formula	symmetry	system	theory	remark	result
tetragonal Al4CuAg3La2	P-4m2, tetragonal	substitutional gallium on the aluminum site (Ga_Al) (site 2 of 3), 25% Ga doping	DFT-PBEsol	-	density of states N(E) averaged over approximately EF ± 0.4 eV 0.630 states/eV per atom
tetragonal Au3Ti2(100)	P4/nmm, tetragonal	11.8 Å thin film	DFT-r2SCAN	-	magnetic moment 0.18 μB/atom
hexagonal Zn2NiSr2P3	P6_3/mmc, hexagonal	-	DFT (LDA)	-	density of states N(E) averaged over approximately EF ± 0.4 eV 0.377 states/eV per atom; largest single-site spin moment (m_max) 0.001 Bohr magnetons
VRh4Pt4	I4/mmm	(100) surface, 8.1 Å film	DFT-PBEsol	-	vacuum work function 4.79 eV
monoclinic Al5Cu2AgCo2	Cm, monoclinic	-	PET-OMat-S (machine-learned potential)	-	formation energy per atom -0.25 eV atom⁻¹
SrMg4AgZn2	R-3m	-	DFT-PBEsol	-	formation energy per atom -0.08 eV atom⁻¹
Ca4Mg	Cc	-	DFT-r2SCAN	-	density of states N(E) averaged over approximately EF ± 0.4 eV 1.043 states/eV per atom
tetragonal La8Ge5Sb	I-4, tetragonal	neutral vacancy on the lanthanum sublattice (V_La) (9-fold site), 28-atom supercell	DFT-HSE06	doubtful	density of states N(E) averaged over approximately EF ± 0.4 eV 0.362 states/eV per atom
Ga6N3P2As	C222	-	DFT-r2SCAN	-	unit-cell parameter a 5.032 Å; b-axis length 14.82 Å; c-axis length 5.014 Å
monoclinic Sn2V2S3Se5	Cm, monoclinic	-	HSE12s	-	magnetic moment 0.22 μB/atom
In2NP	P3m1	C substituting for P (site 1 of 2), 1 in 8	DFT-r2SCAN	-	unit-cell parameter a 3.806 Å; c-axis length 12.57 Å; ⟨dNN⟩ (dopant site, 4-fold coordination) 2.183 Å; volumetric strain based on volume per atom -2.960 %
rhombohedral CoI3	R-3, rhombohedral	freestanding sheet, 3-layer-thick film	HSE12s+SOC	-	IP 5.66 eV
α-ReCsO4	I4_1/amd, tetragonal	-	DFT (LDA)	-	calculated smallest direct gap 4.152 eV
orthorhombic Ir2ZrSi(001)	Cmcm, orthorhombic	3.4 Å thin film	DFT-r2SCAN	-	vacuum work function 4.16 eV
triclinic Sn2Si5C4Ge3	P1, triclinic	neutral vacancy on the silicon sublattice (V_Si) (site 2 of 5), 28-atom supercell	DFT-HSE06	-	density of states N(E) averaged over approximately EF ± 0.4 eV 0.089 states/eV per atom
rhombohedral SnGe3Pb3C3	R3m, rhombohedral	-	r2SCAN+rVV10	-	mass density 8.363 g cm⁻³; mean NN distance 2.316 Å; unit-cell parameter a 3.120 Å; c-axis length 70.26 Å; avg. NN distance (C) 1.995 Å; avg. NN distance (Pb) 2.327 Å
MnRhAs	P63mc	-	DFT-PBEsol	without LO-TO splitting	top zone-centre optical mode 260 1/cm
tetragonal GaCuPd6	P4/mmm, tetragonal	neutral vacancy on the copper sublattice (V_Cu), 32-atom supercell, referenced to the pure elements	r2SCAN+D3(BJ)-ATM	-	ΔEf 1.50 eV
monoclinic Mo3V3B4	C2, monoclinic	substitutional niobium on the vanadium site (Nb_V) (6-fold site), 1 out of 9	DFT-PBEsol	-	density of states N(E) averaged over approximately EF ± 0.4 eV 0.457 states/eV per atom
hexagonal PtHf6Se2(10-10)	P-62m, hexagonal	19.2 Å thin film	r2SCAN+SOC	doubtful: it includes the strain energy of another functional's geometry	γ_surf 1.21 J m-2
rhombohedral ZrMnY2S6	R3, rhombohedral	neutral zirconium on the yttrium site (Zr_Y) (site 2 of 2), 30-atom supercell	OFR2	-	net spin magnetic moment per cell 13.98 Bohr magnetons; largest single-site spin moment (m_max) 4.339 Bohr magnetons
tetragonal PdTi2Si2	P4/mbm, tetragonal	-	DFT (LDA)	-	formation energy per atom -0.87 eV atom⁻¹
rhombohedral Cu3IrMg2	R-3m, rhombohedral	neutral magnesium on the iridium site (Mg_Ir), 24-atom supercell, referenced to the pure elements	DFT-PBEsol	-	ΔEf 0.95 eV
monoclinic Pt3PdFe	Cm, monoclinic	-	DFT-PBEsol	-	bulk modulus B0 243 GPa
orthorhombic ZnAg2Ca3(100)	Cmmm, orthorhombic	12.8 Å thin film	DFT-HSE06	-	density of states N(E) averaged over approximately EF ± 0.2 eV 0.692 states/eV per atom
tetragonal Nb5SrO8	P4/m, tetragonal	neutral vacancy on the oxygen sublattice (V_O) (site 2 of 2), 28-atom supercell, referenced to the pure elements	SevenNet-0 (machine-learned potential)	-	ΔEf 4.97 eV
tetragonal Zn2SiO4	I-42d, tetragonal	substitutional platinum on the zinc site (Pt_Zn), 1 out of 8	DFT-HSE06	doubtful: two programs disagree under PBEsol	largest single-site spin moment (m_max) 1.465 Bohr magnetons
MgCdSSe	Cm	neutral Mg vacancy (next to 3 S and 1 Se), 36-atom cell, from the pure elements	LAK	doubtful: it includes the strain energy of another functional's geometry	ΔEf 6.15 eV
triclinic MnAg3P2O8	P-1, triclinic	neutral vacancy on the oxygen sublattice (V_O) (site 4 of 4), 42-atom supercell	DD-r2SCANH	-	calculated largest gap near EF 2.522 eV; calculated electronic gap between occupied and empty levels 2.522 eV; net spin magnetic moment per cell 12 Bohr magnetons; largest single-site spin moment (m_max) 3.580 Bohr magnetons
cubic AlCoRuTi(110)	F-43m, cubic	10.4 Å thin film	MVS	-	density of states N(E) averaged over approximately EF ± 0.2 eV 0.498 states/eV per atom
tetragonal SnPb4SeTe4(110)	I4mm, tetragonal	6.4 Å thin film	DFT-r2SCAN	-	γ_surf 0.13 J m-2
NiNb2S4Se2	C2/m	-	PBEsol+DMFT	-	largest long-lived d-shell local moment in the paramagnetic state 0.074 Bohr magnetons; maximum short-time (τ = 0) d-shell moment 1.656 Bohr magnetons; quasiparticle mass renormalisation 1.090